| compound | case | method | remark | isotopic shift in harmonic frequency on replacing the defect's ¹⁴N with ¹⁵N [cm⁻¹] | harmonic isotopic shift on replacing ¹⁶O with ¹⁸O at a site 1.38 Å from the defect's N [cm⁻¹] |
|---|---|---|---|---|---|
| bixbyite indium oxide | N_O–Al_In pair, charge +2, C1 symmetry, local vibrational mode: the highest of 3 found about its light atoms, mainly a stretch of O-N | DFT (r2SCAN) | its lab check passed, but had no case like this | -17.8 | -27.2 |